Computed values

| formula | measured | method | remark | result |
|---|---|---|---|---|
| fcc Al(110)/α-Zn2SiO4(21-31) interface | - | r2SCAN+rVV10 with HSE06 band edges | this method failed a lab check: a barrier's change between two metals on one substrate | electron barrier 0.991 eV; hole barrier 3.86 eV |
| Ru(0001) on an AlF3(11−20) substrate | - | r2SCAN+rVV10 with HSE06 band edges | - | electron barrier 2.92 eV |
| orthorhombic Nb2C(100)/rhombohedral BaSnF6(11-20) interface, coincidence cell 2 | - | r2SCAN+rVV10 with HSE06 band edges | this method failed a lab check: a barrier's change between two metals on one substrate | electron barrier 0.796 eV; hole barrier 6.95 eV |
| Ir(001) on a ZrO2-terminated BaZrO3(001) substrate | - | r2SCAN+rVV10 with HSE06 band edges | - | electron barrier 2.22 eV |
| Sr in contact with SiGe(001) | - | r2SCAN with HSE06 band edges | - | electron barrier 0.597 eV; hole barrier 0.437 eV |
| monoclinic Ta2Se3(10-1)/orthorhombic AlGaN2(010) [wurtzite (10-10)] interface | - | r2SCAN+rVV10 with HSE06 band edges | this method failed a lab check: a barrier's change between two metals on one substrate | electron barrier 2.35 eV; hole barrier 2.04 eV |
| hexagonal PdTe(10-10)/cubic ZnGa2O4(110) interface | - | r2SCAN+rVV10 with HSE06 band edges | this method failed a lab check: a barrier's change between two metals on one substrate | electron barrier 1.55 eV; hole barrier 2.87 eV |
| Fm-3m Pb(110) on R-3c InF3(0001) | - | r2SCAN+rVV10 with HSE06 band edges | this method failed a lab check: a barrier's change between two metals on one substrate | electron barrier 0.697 eV; hole barrier 5.74 eV |
| orthorhombic Nb2C(201)/rhombohedral BaGeF6(11-20) interface | - | r2SCAN+rVV10 with HSE06 band edges | this method failed a lab check: a barrier's change between two metals on one substrate | electron barrier 1.00 eV; hole barrier 7.55 eV |
| cubic NiAl(110)/orthorhombic SrSnO3(001) interface | - | r2SCAN+rVV10 with HSE06 band edges | this method failed a lab check: a barrier's change between two metals on one substrate | electron barrier -0.234 eV; hole barrier 3.81 eV |
| film of Si0.5Y0.5O1.5N0.17 on 4H-SiC | - | r2SCAN with hybrid band edges | a learned potential made the glass; this method failed a lab check: barrier for electrons | electron barrier 1.61 eV |
| Ir(001) on a β-gallia-structured Ga2O3(100) substrate | Ir on Ga2O3 (β): Schottky barrier for electrons = 1.29 eV (n-type, e-beam evaporated contact, ideality factor 1.45, I-V) | r2SCAN+rVV10 with HSE06 band edges | - | electron barrier 0.803 eV |
| P-62m Pt2Ge(10-10) on F-43m BeS(110), fit 2 | - | r2SCAN+rVV10 with HSE06 band edges | this method failed a lab check: a barrier's change between two metals on one substrate | electron barrier 2.19 eV; hole barrier 1.89 eV |
| Ni2Si in contact with ZnTe(001) | - | r2SCAN with HSE06 band edges | this method failed a lab check: a barrier's change between two contacts on one III–V crystal; this method failed a lab check: a barrier's change between two nitrides or other such compounds on Si or Ge | electron barrier 1.36 eV; hole barrier 0.600 eV |
| Re in contact with CdZnTe2(001) | - | r2SCAN with HSE06 band edges | this method failed a lab check: a barrier's change between two contacts on one III–V crystal; this method failed a lab check: a barrier's change between two nitrides or other such compounds on Si or Ge | electron barrier 0.919 eV; hole barrier 0.558 eV |
| cubic ScAl3(100)/rock-salt LiF(100) interface | - | r2SCAN+rVV10 with HSE06 band edges | this method failed a lab check: a barrier's change between two metals on one substrate | electron barrier 4.12 eV; hole barrier 7.72 eV |